DFT results

crystal; case; method; remark; result
Fd-3m diamond doped to a level of 2.8×10²¹/cm³ by replacing 1.56% of its C with Te; periodically repeated neutral impurity with 3m point symmetry, at the pure host's r2SCAN lattice constants, SOC not included; LAK on r2SCAN geometries; "not checked against measurements; another form is close in energy, and other methods may prefer it; the conduction band edge is ill-defined"; "energy of the lowest split conduction-band-edge level in the doped crystal relative to the undoped edge -0.939 eV; lowest-sublevel spectral weight of the split conduction band minimum (CBM) 29 %; change in energy on doping of the second-lowest level arising from the conduction band edge splitting -0.161 eV; spectral weight of the second-lowest level of the split conduction band edge 47 %; dopant-induced energy shift of the third-lowest level arising from conduction-band-edge splitting 0.147 eV; w3 of the split conduction band minimum 16 %"
InAlP2 (P-4m2) with 6.25% of the P sites occupied by C (1.4×10²¹ cm⁻³); atomically ordered alloy, neutral dopants on a regular lattice, r2SCAN cell of the dopant-free crystal, SOC off; r²SCAN; not checked against measurements; "energy of the lowest split conduction-band-edge level in the doped crystal relative to the undoped edge 0.013 eV; lowest-sublevel spectral weight of the split conduction band minimum (CBM) 74 %; change in energy on doping of the second-lowest level arising from the conduction band edge splitting 0.222 eV; spectral weight of the second-lowest level of the split conduction band edge 15 %; dopant-induced energy shift of the third-lowest level arising from conduction-band-edge splitting 0.488 eV; w3 of the split conduction band minimum 9 %"
HfS2 (P-3m1) with As replacing 1.04% of the S atoms, i.e. 3.1×10²⁰ As atoms per cm³; bulk layered structure, periodically repeated neutral impurities, r2SCAN+rVV10 lattice of the pure host, spin-orbit coupling not included; r2SCAN on r2SCAN+rVV10 geometries; not checked against measurements; "shift due to doping of the lowest-lying minority-spin state of the split conduction band minimum (CBM) -0.005 eV; minority-spin CB edge spectral weight in the lowest split component 91 %; ΔE_CBM (doped − undoped, 2nd-lowest sublevel, minority spin) 0.191 eV; spectral weight of the second-lowest CBM-derived level (minority spin) 7 %"
hexagonal 2H-MoSe2 (P63/mmc) with Se sites 1% occupied by I (3.2×10²⁰ dopants/cm³); bulk layered structure, periodically repeated neutral impurities, r2SCAN+rVV10 lattice of the pure host, spin-orbit coupling not included; LAK on r2SCAN+rVV10 geometries; "not checked against measurements; its carriers are neither clearly free nor bound; the conduction band edge is ill-defined"; "doping-induced shift of the lowest sublevel of the split conduction band edge (majority spin) -0.122 eV; spectral weight of the lowest level arising from conduction-band-edge splitting in the majority-spin channel 43 %; doping-induced shift of the second-lowest sublevel of the split conduction band edge (majority spin) 0.013 eV; spectral weight of the second-lowest level into which the conduction band edge splits, majority spin 50 %"